Calculated properties

formula & symmetry & system & functional & remark & result \\
\hline
BiSbSTe2 & R3m & sheet, 2 layers & DFT (LDA) & doubtful & E_vac − E_VBM 4.51 eV \\
ScYAlN3 & P3m1 & - & SCAN & - & computed bandgap 0.71 eV \\
trigonal Al5 In1 N6 & P3m1, No. 156 & neutral Al-site vacancy (site 2 of 5), 48-atom supercell & DFT (LDA) & - & average outward relaxation of the first-neighbor shell around the defect 0.175 Å; maximum change in position of a host atom 0.269 Å \\
cubic ordered In₀.₇₅Ga₀.₂₅P & P-43m, No. 215 & - & DFT (PBEsol) & - & ρ 4.658 g/cm^3; average nearest-neighbor distance 2.443 Å; unit cell dimension a 5.767 Å; average distance between In and its 4 nearest neighbours 2.536 Å; average distance between Ga and its 4 nearest neighbours 2.387 Å \\
(110)-oriented B2 CoAl surface & - & 12.0 Å slab & DFT (r2SCAN) & - & surface energy per unit area 2.43 J/m2 \\
(110)-oriented orthorhombic Co3 Ni2 Ru1 surface & Pmmm, No. 47 & 8.1 Å slab & DFT (LDA) & doubtful: it includes the strain energy of another functional's geometry & surface energy per unit area 2.68 J/m2 \\
(111)-oriented L12 Fe₃Pt surface & - & 8.5 Å slab & DFT (PBE) & - & magnetization M 2.14 μ_B/atom \\
trigonal Cd1 S3 Se3 Zn5 & P3m1, No. 156 & - & DFT (PBEsol) & - & B0 68 GPa \\
orthorhombic Al1 Ga3 N10 Sc6 & Amm2, No. 38 & - & DFT (PBE) & - & directional harmonic mean hole mass ⟨1/mh*⟩⁻¹ 0.307 m_e; Sc₃Ga₂N₅–Sc₃Al₂N₅ mixing energy (I4/mmm endmembers as reference) 0.549 meV/atom \\
(010)-oriented orthorhombic ordered Mg₀.₅Zn₀.₅O surface & Pmc2₁, No. 26 & 11.2 Å slab & optB88-vdW & - & E_vac − E_VBM 5.07 eV \\
rhombohedral Au1 Ni1 & R-3m, No. 166 & - & EAM (force field) & - & volume per atom 14.3 Å³/atom \\
In & - & thin film exposing the (110) face, roughly 13 Å in thickness, outermost In sites occupied by W & DFT (r2SCAN) & - & work function φ 5.17 eV \\